{"formula": "aqueous cleavage of the Si-O bond of Si(CH3)2-O in the ring Si(CH3)2O(SiH2O) (a cluster model of a low-k organosilicate) by HF with H3O⁺", "case": "with 3 extra water molecules treated explicitly, 1 mol L⁻¹ preassembled etchant, via an associative pathway", "xc": "PBE0-D3(BJ)/SMD//B3LYP-D4", "remark": "this method missed its lab check; the change with temperature is unreliable", "log10 of the Eyring rate per bond in s⁻¹ (80 °C, 1 mol/L of preassociated etchant)": 5.2}
{"formula": "reaction Ni(iPr-amd)2* → Ni(CH3CH(CH2)NC(CH3)NCH(CH3)CH3)(iPr-amd)* + H* on Al/Ni-terminated NiAl(110) precovered with 21.9 Ni per nm²", "case": "1.64 nm² cell, iPr-amd: N,N'-diisopropylacetamidinate", "xc": "RPBE//rev-vdW-DF2", "remark": "the barrier may be far too high, as the path may not begin at the reactant's lowest pose; the surface itself rearranges; the program warned about an electronic state; the clean surface was searched harder than the layer; it binds differently on the clean surface", "energy of the transition state less that on the clean surface, both relative to the gas [eV]": -1.92}
{"formula": "Ge", "case": "N–C defect pair (N(Ge)–C(Ge)), most stable geometry for each charge state", "xc": "HSE06", "transition level above the valence band top at a hydrostatic volume change of -1.5% (0/-1) [eV]": 0.334, "transition level above the valence band top at -2% biaxial strain in the (001) plane in the most favourable orientation (0/-1) [eV]": 0.226, "transition level above the valence band top at -1% strain under uniaxial stress along [110] in the most favourable orientation (0/-1) [eV]": 0.266, "transition level above the valence band top at +1% strain under uniaxial stress along [110] in the most favourable orientation (0/-1) [eV]": 0.298}
{"formula": "low-cristobalite SiO2(101) with 4.9 single silanol groups per square nanometre", "case": "reaction O-AlEt2* + O3 → O-AlEt(CH2CH2-OOOH)* (oxidant's insertion; following O-H* + AlEt3 → O-AlEt2* + C2H6; the grafted Al is bonded to one O and one OH of the surface), surface cell area 1.63 nm²", "xc": "r2SCAN+rVV10", "remark": "a structure isn't fully relaxed; an electron probably moves on adsorption; its electronic state is in doubt; the surface has already gained unpaired spins", "zero-point correction to the activation barrier (from the adsorbed state) [eV]": -0.09, "zero-point correction to the adsorption energy before reaction [eV]": -0.02}
{"formula": "β-Si3N4(0001) with 6.0 NH2 and 6.0 NH per nm²", "case": "etch step (*N)SnF3 + HCl(g) → *NH + SnClF3(g) (HCl breaking the last Sn-N back bond; once the site has reacted with 2 HF; Sn in place of the reacting Si atom; the site also has a dative bond to *NH; the site also has a dative bond to *NH2), 1.50 nm² cell", "xc": "r2SCAN+rVV10", "remark": "a proton is already shared or passed in the adsorbed state; the saddle covers only a later part of the step", "zero-point correction to the activation barrier (from the adsorbed state) [eV]": -0.02}
{"formula": "a single Fe adatom at a close-packed step of Ir(100)", "xc": "RPBE", "remark": "the same calculation in r2SCAN+rVV10 missed its lab check on metal adatoms", "adsorption energy at the step's foot, from the free atom (negative if bound) [eV]": -4.862}
{"formula": "amorphous In-Ga-O with In:Ga = 2:1", "case": "O atom (bonded to 2 In and 1 Ga; 2.65 Å from the defect) at interstitial H (charge -1; as H on metal; nearest metals In at 1.9 Å, In at 1.9 Å, Ga at 2.3 Å, In at 3.2 Å and Ga at 3.3 Å)", "xc": "r2SCAN", "remark": "not checked against measurements; a learned potential made the glass; usually not the lowest form at this charge; without the cell's charged background, about 0.2 eV higher per unit of positive charge; with the core hole its sign may differ", "initial-state O 1s binding-energy shift (relative to its element's mean in the defect-free film) [eV]": -0.46, "initial-state O 1s binding-energy shift (relative to the same atom without the defect) [eV]": 0.01}
{"formula": "amorphous MgSiO3", "case": "reaction Si-O + H2 → Si-H + H-O of one molecule with one Si-O bond, at one 1.56 Å bond picked for a low transition state, with the attacked Si bonded to 4 O, and the leaving O to 1 Si and 1 Mg at an angle of 144° to the bond", "xc": "r2SCAN+rVV10", "remark": "a learned potential made the glass; the attacked bond doesn't fully break", "zero-point correction to the transition-state energy (relative to the free gas and the empty glass) [eV]": 0.10, "zero-point correction to the reaction energy (from the free gas and the empty glass) [eV]": 0.25}
{"formula": "S(O)2(OH)(OOH) + SiH(SiH3)2(OSiH3) → H2SO4 + SiH(SiH3)(OSiH3)2 (in water)", "case": "1 M in pure H2O, no dissociation, no explicit solvent waters", "xc": "r2SCAN-D4/SMD//B3LYP-D4", "remark": "checked against only a few measurements", "Gibbs energy of reaction at 25 °C [kJ/mol]": -529.8}
{"formula": "single copper adatom at an A-type step, with its square microfacet, on Re(0001)", "xc": "r2SCAN+rVV10", "remark": "this method missed its lab check on barriers", "hopping barrier on the upper terrace [eV]": 0.178, "hopping barrier along the step's foot [eV]": 0.650, "barrier for descending the step by a hop, from its upper edge [eV]": 0.373, "Ehrlich-Schwoebel barrier by a hop (descent saddle less terrace saddle) [eV]": 0.279, "barrier for descending the step by exchange, from its upper edge [eV]": 0.743, "Ehrlich-Schwoebel barrier by exchange (descent saddle less terrace saddle) [eV]": 0.649}
{"formula": "Si(100)-(2×1):F with F–Si–Si–F dimers", "case": "C atom (in C2H6N; bonded to 3 H and N; one of 2 alike) of reacted Ta(NMe2)5 (split into C8H24FN4Ta (with F from the slab, with no bond to the surface) and C2H6N (on Si)), surface concentration Γ = 0.85 nm⁻²", "xc": "PBEsol ΔSCF on r2SCAN+rVV10 geometries", "remark": "its lab check passed, but had no case like this; other products may be lower", "core-level C 1s binding energy (from the vacuum level of the adsorbate-free surface, calibrated to one measured line) [eV]": 291.09}
{"formula": "monoclinic P21/c HfO2 with 6.25% cation-site La doping and 1.56% of O sites vacant for charge compensation", "case": "on a (001) polar-phase template at 0% epitaxial strain, in its own energetically favored orientation, one Hf30La2O63 quasirandom configuration", "xc": "LDA", "remark": "not checked against measurements", "shortest edge of the pseudocubic cell [Å]": 5.003, "middle edge of the pseudocubic cell [Å]": 5.211, "longest edge of the pseudocubic cell [Å]": 5.221}
{"formula": "amorphous HfO2 with 6.7 OH per nm², then modified (added HCl: 5.0 per nm²)", "case": "recoil ejection of HfCl3 from the surface, kick along the outward normal to the group HfCl3 as a whole with ligands that it shared with its neighbours, which has 4 Hf-O and 1 Cl-Hf bonds to the surface and whose Hf lies 1.85 Å below the highest atom, 1.19 nm² cell at 0 K, one trajectory after a recoil of 8.154 eV, the departing fragment being the kicked atoms with any ligands that hung on them, less any that have broken away", "xc": "r2SCAN molecular dynamics", "remark": "may be off, as the trajectory didn't conserve energy well; a learned potential made the glass", "kinetic energy of the departing fragment along the normal (at 360.56 fs) [eV]": 0.36, "kinetic energy of the departing fragment along the normal (at 455.29 fs) [eV]": 0.39}
{"formula": "hexagonal BN", "case": "N on the B site, q=+2, -6m2 (D3h) site symmetry, expt. lattice", "xc": "HSE06", "mean distance from N to 3 N neighbours (for the defect's N) [Å]": 1.337}
{"formula": "HfSiO4", "sg": "I41/amd", "case": "Y–La defect pair (Y(Hf)–La(Hf)), charge 0, spin 1, about C1 symmetry, nucleus: Si with 4 O at 1.60 to 1.62 Å, 6.25 Å from the atom with the most spin", "xc": "PBEsol on HSE06 geometries", "remark": "the defect's images may have set the spin's place; the isotropic part lacks core polarization", "isotropic ²⁹Si hyperfine coupling a [MHz]": 9.61, "axial ²⁹Si hyperfine coupling b (A∥ = a + 2b) [MHz]": -0.03}
{"formula": "H grain-boundary diffusion in fcc Al along the Σ5 (310)[001] symmetric tilt boundary", "xc": "RPBE", "remark": "the same calculation in r2SCAN missed its lab check", "activation energy including any defect formation (along [001]) [eV]": 0.22, "activation energy including any defect formation (along [1-30]) [eV]": 0.27, "activation energy in the easiest direction minus the bulk's [eV]": 0.04, "activation energy in the easiest direction minus the bulk's, plus the segregation energy [eV]": -0.23}
{"formula": "gas-phase protolysis MoO2(acac)2 + CH3CH(CH3)OH → MoO2(CH3CH(CH3)O)(acac) + Hacac", "case": "Hacac: acetylacetone (enol), acac: acetylacetonate", "xc": "ωB97X-D3(BJ)", "reaction entropy at 298 K and 1 bar [J/(mol K)]": 16.8, "zero-point contribution to the reaction enthalpy [kJ/mol]": 0.7}
{"formula": "gaseous Ti(CF3)4⁺", "case": "doublet, in loosely held pieces, cation of: tetrakis(trifluoromethyl)titanium", "xc": "ωB97X-D3(BJ)", "remark": "DFT may falsely share the charge between the ion's pieces", "shortest Ti-C distance [Å]": 2.207}
{"formula": "amorphous In-Ga-O with In:Ga = 1:2", "case": "Ga atom (bonded to 4 O at 1.82 to 1.87 Å), defect-free, melt-quenched sample 6", "xc": "HSE06 on r2SCAN geometries", "remark": "such values missed their lab check; a learned potential made the glass", "quadrupole coupling C_Q of ⁷¹Ga [MHz]": -19.9}
{"formula": "amorphous GeSe", "case": "reaction Ge-Ge + H2S → Ge-SH + H-Ge of one molecule with one Ge-Ge bond, at one 2.6 Å bond picked for a low transition state, with the attacked Ge bonded to 2 Se and 1 Ge, and the leaving Ge to 2 Se and 2 Ge at angles of 103°, 110° and 127° to the bond", "xc": "rev-vdW-DF2 on r2SCAN+rVV10 geometries", "remark": "the same calculation in r2SCAN+rVV10 missed its lab check on reaction energies; a learned potential made the glass; other bonds change too; includes a lasting rearrangement of the glass", "reaction energy (from the free gas and the empty glass, negative if favourable) [eV]": 0.46}
{"formula": "adsorbate-free TiN(100)", "case": "reaction Si(OEt)4 → Si(OEt)3* + OEt* (dissociative adsorption), surface cell area 1.16 nm²", "xc": "r2SCAN+rVV10", "remark": "crowded by its periodic images", "Si-O distance at the transition state (a bond that the reaction breaks) [Å]": 3.67, "lower bound on the transition state's imaginary frequency [cm-1]": 56}
{"formula": "fluorinated α-Al2O3(0001) with 15.3 bridging F per nm²", "case": "recoil ejection of F from the surface, single trajectory, 13.18 eV given to the F on top of the slab (2 F-Al bonds to the surface), directed 50° off the outward normal along a random unobstructed azimuth, 1.37 nm² lateral cell, 0 K", "xc": "r2SCAN molecular dynamics", "kinetic energy of the F along the normal (at 7.28 fs) [eV]": 4.45, "kinetic energy of the F along the normal (at 15.13 fs) [eV]": 3.93, "kinetic energy of the F along the normal (at 23.52 fs) [eV]": 3.62, "kinetic energy of the F along the normal (at 31.73 fs) [eV]": 2.82, "kinetic energy of the F along the normal (at 42.78 fs) [eV]": 2.00, "kinetic energy of the F along the normal (at 53.5 fs) [eV]": 1.57}
{"formula": "rutile GeO2", "sg": "P42/mnm", "case": "N–Al defect pair (N(O)–Al(Ge)), charge +1, spin 1/2, about C1 symmetry, nucleus: Ge with 5 O at 1.84 to 1.92 Å and 1 N at 1.94 Å, 1.94 Å from the atom with the most spin", "xc": "DD-PBE0 on HSE06 geometries", "remark": "this charge is never the stable one; the sign means little, as η is near 1", "quadrupole coupling eQVzz/h of ⁷³Ge [MHz]": -24.0}
{"formula": "amorphous In-Ga-O with In:Ga = 1:1", "case": "O atom (neighbours In at 2.02 Å (which has 5 O), In at 2.08 Å (6 O), In at 2.09 Å (5 O)), undefected host, quenched structure no. 6, broadening width 1 eV, energies corrected to reproduce the experimental peak in ZnO", "xc": "r2SCAN with a full core hole", "remark": "not checked against measurements; a learned potential made the glass", "peak cross-section of the O K-edge absorption (1st of 4 peaks) [Mb]": 1.19, "peak cross-section of the O K-edge absorption (2nd of 4 peaks) [Mb]": 0.64, "peak cross-section of the O K-edge absorption (3rd of 4 peaks) [Mb]": 0.81, "peak cross-section of the O K-edge absorption (4th of 4 peaks) [Mb]": 0.43}